Simulation summary

With DFT (PBEsol), we obtain for Mg6Zn6S5ClSe6 (P3m1) (pair in the middle configuration) (remark: doubtful: it includes the strain energy of another functional's geometry) an energy change ΔE on forming the pair from isolated defects of 0.012 eV.
With r2SCAN meta-GGA, we obtain for Mg4Ge4SN7 (P1) (pair in the middle configuration) an energy change ΔE on forming the pair from isolated defects of -1.597 eV.
Calculations on Ga7FeSe8 (P3m1) (closely spaced dopants) with PBE+D3(BJ) yield an energy change ΔE on forming the pair from isolated defects of -0.269 eV.
With PET-OMat-S+D3(BJ) (machine-learned potential), we obtain for Zn16Ga2Se3S6Te9 (P1) (closely spaced dopants) an energy change ΔE on forming the pair from isolated defects of -0.592 eV.
Calculations on In3Al5GaN9 (P31m) (middle pair) with PET-OMat-S (machine-learned potential) yield an energy change ΔE on forming the pair from isolated defects of 0.004 eV.
With r²SCAN+SOC, we obtain for YTh3P7Cl (Pm) (middle pair) (remark: doubtful: it includes the strain energy of another functional's geometry) an energy change ΔE on forming the pair from isolated defects of 0.356 eV.
With r²SCAN+SOC, we obtain for Mg2Cd4Zn4TeS9 (Cm) (closely spaced dopants) (remark: doubtful: it includes the strain energy of another functional's geometry) an energy change ΔE on forming the pair from isolated defects of -1.003 eV.
Calculations on Sn6Al2Si13Ge21 (P1) (far pair) with PET-OMat-S (machine-learned potential) yield an energy change ΔE on forming the pair from isolated defects of 0.066 eV.
With PET-OMat-S+D3(BJ) (machine-learned potential), we obtain for In2Ga6Te2SbSe5 (P3m1) (pair in the middle configuration) an energy change ΔE on forming the pair from isolated defects of 0.587 eV.
Calculations on Sn2Pt2S2SbSe5 (P3m1) (middle pair) with DFT-LDA (remark: doubtful: it includes the strain energy of another functional's geometry) yield an energy change ΔE on forming the pair from isolated defects of 0.975 eV.
Calculations on In2Ga9GeAs12 (P3m1) (pair in the middle configuration) with r²SCAN+D3(BJ) (remark: doubtful: it includes the strain energy of another functional's geometry) yield an energy change ΔE on forming the pair from isolated defects of 0.015 eV.
Calculations on Mg16In2Al3Sn3 (P1) (distant dopant pair) with PET-MAD-S 1.6 (machine-learned potential) yield an energy change ΔE on forming the pair from isolated defects of -0.009 eV.